First-principles data

With DFT (r2SCAN), we obtain for Re4ThBaSi4C2 (space group No. 123) a formation energy of -0.30 eV per atom.
Calculations on TaLi5O5 (space group No. 12) with DFT (r2SCAN) yield a formation energy of -2.53 eV per atom.
With DFT (r2SCAN), we obtain for InGdBa35Ge15O4 (space group No. 6) a calculated band gap of 0.15 eV.
With DFT (r2SCAN), we obtain for Co4Ca7Na5N12 (space group No. 5) a formation energy of -0.50 eV per atom.
Calculations on Ga2Ge2O7 (space group No. 15) with derived from the study of a defect (r2SCAN, against HSE06's band edges), and from the study of self-trapping (r2SCAN, with the carrier's self-interaction removed) yield a cost of replacing a hole by a proton of -1.79 eV.
With DFT (r2SCAN), we obtain for BeZn2S3 (space group No. 36) a bulk modulus of 83 GPa.
With hybrid DFT (HSE06), we obtain for CdMgS2 (space group No. 33) (carriers: holes) a hole mass in HSE06, in the lightest direction of 1.43 mₑ, a hole mass in HSE06, in the heaviest direction of 1.85 mₑ, an assured density-of-states mass of the holes in HSE06 of 2.06 mₑ, a complexity factor of the holes in HSE06 of 1.4, an assured complexity factor of the holes in HSE06 of 1.4 and a least vertical distance from the holes' band to the next, near its edge, in HSE06 of 0.01 eV.
Calculations on Au4K3Te4 (space group No. 194) with DFT (r2SCAN) yield a formation energy of -0.62 eV per atom.
With DFT (r2SCAN), we obtain for SnLi2O3 (space group No. 12) a bulk modulus of 99 GPa.
Calculations on Cs2Ba3Ag18 (space group R-3m) with r2SCAN+rVV10 yield a volume of 25.3 Å³ per atom.
Calculations on Rb4SnGeSi2 (space group I-4) with hybrid DFT (HSE06) yield a calculated band gap of 1.57 eV.
With DFT (r2SCAN), we obtain for Mn4Zr3HfSi4 (space group No. 6) a mean energy of a set of vacancies of 2.68 eV.
With r2SCAN+rVV10, we obtain for SnAs (space group No. 194) a volume of 29.3 Å³ per atom.
Calculations on the (111) Ga3IrRh3Mn surface (space group No. 227) with DFT (r2SCAN) yield a surface energy of 2.14 J/m².
With r2SCAN+rVV10, we obtain for SrS2 (space group Pa-3) a volume of 27.9 Å³ per atom.
Calculations on W7TaMnSr7O32 (space group No. 1) with r2SCAN+U+rVV10 (remark: the magnetic order is undecided) yield a net magnetic moment of 0.08 μB per atom.
With DFT (PBEsol), we obtain for MgZn2Te3O12 (space group P4/m) a net magnetic moment of 0.00 μB per atom.
Calculations on BeMg31Se32 (space group No. 215) with HSEsol yield a volume of 25.6 Å³ per atom.
Calculations on the (01-12) surface of TlLa7GaAl7O24 (space group R3) with DFT (r2SCAN) yield a surface energy of 1.40 J/m².
With DFT (r2SCAN), we obtain for ScUC2 (space group No. 166) a net magnetic moment of 0.00 μB per atom.
With r2SCAN+rVV10, we obtain for Co12Nd12CsSi12 (space group No. 65) a formation energy of -0.60 eV per atom.
Calculations on CdSr2As2 (space group No. 36) with HSE06 with spin-orbit coupling yield an excess of the least direct gap over the band gap by HSE06 with spin-orbit coupling of 0.00 eV and a narrowing of HSE06's band gap by spin-orbit coupling of 0.06 eV.
With DFT (r2SCAN), we obtain for CuV2O5 (space group Pmmn) a net magnetic moment of 0.00 μB per atom.
With r2SCAN+U+rVV10, with faces that a learned potential relaxed and DFT didn't, we obtain for Ni3CaO7 (space group No. 148) a formation energy of a 5 nm particle, from slabs that a learned potential relaxed and DFT didn't of -1.090 eV per atom.
With DFT (r2SCAN), we obtain for AgV3 (space group No. 129) a largest atomic moment of 1.71 μB, a magnetisation of 0.00 T, a size of the spin polarisation at Fermi level of 0.00 % and a lead of parallel spins over the best other order of -57 meV per magnetic atom.
With DFT (PBEsol), we obtain for apatite-type Dy5Si3O12N a shear modulus of 57 GPa and a Young's modulus of 148 GPa.
With RPA, on RPBE's structures, we obtain for the (100) ZnCu2SiSe2S2 surface (space group No. 5) (sites: 1) an adsorption energy of CO in the RPA of -0.37 eV.
Calculations on SnCl2F2 (space group No. 88) with DFT (r2SCAN) yield a formation energy of -1.90 eV per atom.
With DFT (r2SCAN), we obtain for SnZn3Li2S6 (space group No. 113) a volume of 20.6 Å³ per atom.
Calculations on Sc2Mo3N6 (space group P63/mcm) with DFT (r2SCAN) yield a density of 6.48 g/cm³ and a cohesive energy of 6.18 eV/atom.
Calculations on the (010) surface of ScGe (space group Cmcm) with DFT (r2SCAN) (remark: on (010), next to Ge and Sc) yield a barrier to splitting adsorbed N2 in r2SCAN of 1.88 eV, a barrier to splitting gaseous N2 in r2SCAN of 1.33 eV, an energy of N2's fragments side by side in r2SCAN of -0.98 eV and a transition-state energy for splitting N2 in r2SCAN of 1.330 eV.
With DFT (r2SCAN), we obtain for the (100) SnNi4Ca surface (space group No. 216) an adsorption energy of whole NH3 in r2SCAN of -0.87 eV.